First-principles data

PBEsol+D3 run on Al6As5Sb (P3m1) finished: computed smallest direct gap = 0.565 eV
GW (G0W0 from PBE) run on GaP (R-3m), ε_biax = +1.5% in the (0001) plane, all other strains zero finished: computed smallest direct gap = 1.727 eV; vs measured: unstrained GaP (zincblende, F-43m): smallest direct gap 2.78 eV (300 K, at zone centre)
HSEsol run on Zr2BiKO6 (Fm-3m) finished: computed smallest direct gap = 1.910 eV
HSE06@PBE run on InGa5N6 (Cm), +2% biaxial strain in the (001) plane finished: computed smallest direct gap = 2.031 eV